DFT results

[DFT (r2SCAN)] non-crystalline InGaZnO₄ formed by cooling at 3 kelvin per picosecond, O atom (bonded to 2 In and 2 Ga; 3.84 Å from the defect) at interstitial H (charge -1; as a hydroxyl; nearest metals Ga at 2.4 Å, Ga at 2.5 Å, Zn at 2.5 Å, Ga at 2.6 Å and In at 2.7 Å) (remark: not checked against measurements; a learned potential made the glass; metals trap two of the electrons, and in HSE06 such forms are almost never as stable as charge +1; includes a lasting rearrangement of the glass; without the cell's charged background, about 0.2 eV higher per unit of positive charge; with the core hole its sign may differ): initial-state O 1s binding-energy shift (relative to its element's mean in the defect-free film) = 0.16 eV, initial-state O 1s binding-energy shift (relative to the same atom without the defect) = -0.15 eV